Calculated properties

Calculations on an O atom (bonded to 3 In; 3.05 Å from the defect) at interstitial H (charge +1; as a hydroxyl; nearest metals Ga at 2.4 Å, In at 2.6 Å, In at 2.7 Å, In at 3.4 Å and In at 3.6 Å) in amorphous indium-gallium oxide (3:1 In:Ga) with HSE06 on r²SCAN geometries (remark: such values missed their lab check; a learned potential made the glass) yield a ¹⁷O quadrupole coupling constant (C_Q) of 4.71 MHz.